PET-OMat-S (machine-learned potential) gives Nb4Pt [Fmmm] a lowest ω_opt(Γ) (< 0 if imaginary) of 45.38 cm-1. HSE06 gives Li2 Si1 Sr1 Te4 [I222, #23] a calculated band-gap energy of 1.31 eV. PBEsol gives Cd1 Mg1 S1 Se1 [R3m, #160] ((0001) plane strained biaxially by +1.5%, remaining dimensions unchanged) (remark: doubtful) an average ε∞ of 5.678 and an orientationally averaged refractive index in the long-wavelength limit of 2.383. PBEsol gives TlInCl3 (thallium indium chloride) [R3, #146] (+0.75% biaxial strain parallel to (0001)) a lattice parameter a of 7.608 Å, a unit-cell parameter c of 18.62 Å, a density of 4.543 g/cm3, a ⟨dNN⟩ of 2.709 Å, a shortest Cl–X distance (X in the first shell) of 2.518 Å and a distance from chlorine to the furthest atom in its first coordination sphere of 2.558 Å. PET-OMat-S (machine-learned potential) predicts that Ca2IrPt3 intermetallic [R-3m, #166] (remark: without LO-TO splitting) has an ω_max(Γ) of 216 cm-1. rVV10 gives Ca2Ga2S5 (calcium gallium sulfide) [P-3m1, #164] an elastic stiffness constant C13 of 21.49 GPa, an elastic stiffness constant C33 of 62.93 GPa, an elastic stiffness constant C44 of 15.84 GPa and a νH of 0.285. PET-MAD-S 1.6+D3(BJ) (machine-learned potential) predicts that Cl1 Te1 [C2/m, #12] has a highest phonon frequency at q = 0 for the cell used in the calculation of 301.1 cm-1. PBEsol predicts that PdNi2Ga intermetallic [P4/mmm, #123] has an electronic density of states near the Fermi level (within about 0.4 eV) of 0.962 states/eV per atom, a spin polarisation in the vicinity of the Fermi level of -30.78 %, a modulus of rigidity (Hill average) of 75.18 GPa, a VRH-averaged elastic modulus E of 200.2 GPa, a highest phonon frequency at q = 0 for the cell used in the calculation of 279.2 cm-1 and a highest spin moment of any atom of 0.359 μB.